Computed values

| compound | symmetry | system | functional | electronic density of states near the Fermi level (within about 0.4 eV) [states/eV per atom] |
|---|---|---|---|---|
| Hf2TiNbSi8 | Pm | point defect Sc(Hf) (site 1 of 2), 1 in every 4 substituted | r2SCAN+SOC | 0.299 |
| YRu2Ga2B | P4/mmm | - | r2SCAN | 0.337 |